{"compound": "CaMnFeAs2", "space_group": "I-4m2", "method": "DFT-PBEsol", "remark": "doubtful", "c-axis length [Å]": 11.58}
{"compound": "TiMoTe3Se", "system": "isolated sheet", "method": "DFT-PBE", "mean nearest-neighbour (NN) spacing [Å]": 2.658, "geometric thickness (center to center of the outermost atoms) [Å]": 3.830, "lattice parameter along the a axis [Å]": 6.617, "b-axis lattice constant [Å]": 12.69, "mean Se–neighbor distance (3 nearest neighbors) [Å]": 2.532, "mean Te–neighbor distance (3 nearest neighbors) [Å]": 2.795}